Simulation summary

We ran GW (G0W0@r²SCAN) on Zn₂Cd₂Se₃Te (C2) (-1% biaxial strain parallel to (001)) and found that its theoretical VBM–CBM gap is 1.76 eV.
We ran hybrid DFT (HSE06) on cubic Mg₂Ge and found that its theoretical lowest direct band-gap energy E_dir is 1.768 eV and its median ħω of optical transitions is 3.445 eV. As measured, Mg2Ge (Fm-3m) has a smallest direct gap of 1.64 eV.
When NiAs-type PtSn (P63/mmc) (+2.25% biaxial strain in the (11-20) plane) is calculated with PET-OMat-S (machine-learned potential), the strain-induced change in total energy is 10.02 meV atom⁻¹ and the average in-plane stress (tensile positive) is 3.256 GPa.
We ran PBE0 on K4Na2SbBi (P-6m2) (-3.6% uniaxial strain along [1-100], other dimensions held) and found that its theoretical lowest direct band-gap energy E_dir is 1.224 eV.
We ran DFT-PBEsol on HgSiS (P3m1) (remark: doubtful: it includes the strain energy of another functional's geometry) and found that its formation energy from the elements is -0.07 eV/atom.
We ran DFT-PBEsol on Pd₄SrBa₃Te₄ (C2) (+0.75% biaxial strain parallel to (010)) and found that its theoretical VBM–CBM gap is 0.22 eV.
We ran rVV10 on NbZr3Se5Te3 (P3m1) and found that its formation energy from the elements is -0.90 eV/atom.
When LiMnI4 (P2/m) is calculated with rev-vdW-DF2, the magnetic moment per atom is 0.67 μB per atom.
When NbCoNiAl (F-43m) is calculated with DFT (r2SCAN) (remark: doubtful), the V/N is 13.2 Å³/atom.
When Ni₂TeSe₃ (R3̄m) is calculated with rev-vdW-DF2, the V/N is 20.0 Å³/atom.
We ran SevenNet-l3i5+D3(BJ) (machine-learned potential) on Hf2TeSeH2Br2 (Pm) and found that its GH is 26.65 GPa, its Hill-averaged Young's modulus is 70.37 GPa and its Voigt-Reuss-Hill Poisson ratio ν_VRH is 0.320.
We ran BEEF-vdW on IrCoTa (P6₃/mmc) and found that its DOS near EF (about ±0.2 eV) is 0.775 states/eV per atom.
We ran DFT-PBEsol on SnAlBa₂As (P2₁/m) and found that its formation energy from the elements is -0.75 eV/atom.
When GaHgCl₄ (P1̄) is calculated with HSE06+D3, the a-axis length is 6.549 Å, the c is 9.443 Å, the density is 3.880 g/cm3, the mean NN distance is 2.237 Å, the minimum first-shell distance around Ga is 2.156 Å and the longest center-to-vertex distance in the Ga coordination polyhedron is 2.273 Å.
When C₁₂H₄I₄Se₂S₄ (P1̄) is calculated with optB88-vdW (remark: doubtful: it includes the strain energy of another functional's geometry), the formation energy from the elements is 0.19 eV/atom.
We ran DFT (LDA) on C₂₂H₁₂S₂ (P2₁) and found that its theoretical VBM–CBM gap is 1.36 eV.
When YLaRb₂Te₄ (P2/m) is calculated with SevenNet-0 (machine-learned potential), the lowest optical-branch frequency at the BZ center (negative for an imaginary mode) is 24.27 cm⁻¹.
We ran r²SCAN+rVV10 on MnPdSeS3 (Cm) and found that its maximum local spin moment is 3.180 Bohr magnetons.
When VPtS2Se2 (Pm) is calculated with OFR2, the magnetic moment per atom is 0.17 μB per atom.
When CoRb₃H₆ (Fm3̄m) is calculated with optB86b-vdW, the strong-absorption onset (α = 10 μm⁻¹) is 3.841 eV, the power reflection coefficient at 589 nm is 12.41 %, the index of refraction at 589 nm is 2.088, the k at 589 nm is 0.001, the index of refraction at 193 nm is 1.440 and the k at 193 nm is 0.844.
We ran DFT-PBEsol on ZrSi₂GeO₈ (Cm) and found that its hole effective mass (harmonic mean over directions) is 2.615 m0.
When MnLi₂SiSe₄ (I4̄2m) (+2.25% biaxial strain parallel to (001)) is calculated with hybrid DFT (HSE06), the magnetic moment per atom is 0.62 μB per atom.
We ran DFT-PBEsol on ZnSn₂BeTe₄ (C2/m) ((001) biaxial strain, ε∥ = -3%, ε⊥ = 0) and found that its DOS near EF (about ±0.2 eV) is 0.288 states/eV per atom and its average in-plane stress (tensile positive) is -4.109 GPa.
We ran DFT (r2SCAN) on a sheet of GeSb₂Te₄ (uniaxial ε = -1% along the shortest lattice translation) (remark: doubtful) and found that its E_vac − E_VBM is 5.06 eV.
We ran HISS on Ba6Bi3N2 (I4/mmm) (-1% uniaxial strain along [110]) (remark: doubtful: it relaxed to a cell whose proportions differ from the given one's by over 8%) and found that its theoretical VBM–CBM gap is 0.00 eV.
We ran DFT-PBEsol on Cs₂SiS₃ (C2/m) and found that its formation energy from the elements is -1.19 eV/atom.
When TiHfSr₂Se₆ (P4mm) (at 1 gigapascals) is calculated with DFT (LDA), the DOS near EF (about ±0.2 eV) is 0.191 states/eV per atom.
We ran DFT (LDA) on Sb₄S₃ (R3̄m) (remark: doubtful: it includes the strain energy of another functional's geometry) and found that its formation energy from the elements is -0.30 eV/atom.
When IrRuMoO₆ (P3̄m1) (at 2 gigapascals) is calculated with hybrid DFT (HSE06), the maximum local spin moment is 1.811 Bohr magnetons.
When LiP2VS6 (P2/c) is calculated with DFT (LDA) (remark: not the ground state), the DOS near EF (about ±0.4 eV) is 0.288 states/eV per atom, the spin polarization P close to the Fermi level is 31.47 % and the maximum local spin moment is 1.545 Bohr magnetons.
We ran PBEsol+DMFT on AlLiNb₄C₂ (P6̄m2) and found that its theoretical VBM–CBM gap is 0.00 eV.
We ran r²SCAN+rVV10 on MoWSTe₃ (P3m1) and found that its V/N is 23.7 Å³/atom.